First-principles data

PdTiZn$_{2}$ in Fm$\bar{3}$m, uniaxial strain ∥ [110]: +2.4%, transverse dimensions constant by PET-MAD-S 1.6 (machine-learned potential) -> elastic strain energy 5.669 meV atom⁻¹, uniaxial stress σ (positive in tension) 5.136 GPa